Computed values

Pd3Sb2 (space group Ibam), (010) surface, 21.7 Å film / r2SCAN+rVV10 / average DOS within approximately ±0.2 eV of the Fermi level 0.377 states/eV per atom
BaAgAuSnSe4 (space group C2, #5), neutral native silver interstitial (Ag_i), 32-atom cell / r²SCAN / maximum atomic displacement in the host lattice 0.312 Å
CsRbNaAs (space group P63mc, #186) / WC (remark: doubtful: it includes the strain energy of another functional's geometry) / energy relative to the composition-weighted average of Rb2NaAs and Cs2NaAs in their P63/mmc forms 5.500 meV per atom
TiAu4 (space group C2/m), Ga substituting for Au, 1 in 24 / r²SCAN / a-axis lattice constant 9.137 Å / lattice parameter b 4.041 Å / unit-cell parameter c 6.463 Å / average distance from the dopant site to its 12 nearest neighbors 2.862 Å / ΔV/V (per-atom volumes) -0.140 %
Pb5Sn3Te8 (space group Cmmm, #65), germanium on the lead site (GePb) (site 3 of 3), 1 in 10 / HSE (remark: doubtful: the cells may differ in a second way, such as a distortion that only some of them made, so their differences needn't come from the stated change) / substitution energy 0.97 eV
SrPtSb(11-20) slab (space group P-6m2, #187), 9.0 Å film / GGA-PBEsol / average DOS within approximately ±0.2 eV of the Fermi level 0.707 states/eV per atom
CrN (space group I4/m, #87), iron on the chromium site (FeCr), 1 in 12 / HSE (remark: doubtful: the cells may differ in a second way, such as a distortion that only some of them made, so their differences needn't come from the stated change) / average DOS within approximately ±0.4 eV of the Fermi level 0.324 states/eV per atom
Ti4MoAl3 (space group P4/mmm, #123), germanium on the aluminum site (GeAl) (site 2 of 3), 1 in 12 / r²SCAN / average DOS within approximately ±0.4 eV of the Fermi level 0.724 states/eV per atom
Bi3As5Se12 (space group Pm) / GGA-PBEsol / me* 0.24 mₑ
Nb4InSiC2 (space group P-6m2, #187) / optB88-vdW / average DOS within approximately ±0.4 eV of the Fermi level 0.450 states/eV per atom
ZrPd5In4(110) slab (space group P4/mmm, #123), 7.1 Å film / GGA-PBEsol / work function Φ 4.44 eV
La4Zn3Si5 (space group P-6m2, #187), gallium on the zinc site (GaZn) (site 1 of 2), 1 in 9 / optB88-vdW / average DOS within approximately ±0.4 eV of the Fermi level 0.419 states/eV per atom
GaAl4P4As (space group Imm2), (100) surface, 5.8 Å film / N12-SX / computed minimum direct energy gap 1.115 eV
NbNi2(10-10) slab (space group P63/mmc, #194), 4.1 Å film / r²SCAN / average DOS within approximately ±0.2 eV of the Fermi level 1.402 states/eV per atom
NaLiCO3 (space group P-62m, #189), nitrogen on the oxygen site (NO) (5-fold site), 1 in 18 / r²SCAN / substitution energy 4.37 eV
La4Sc (space group I4/mmm), (110) surface, 10.2 Å film / HSE / computed VBM–CBM gap 0.00 eV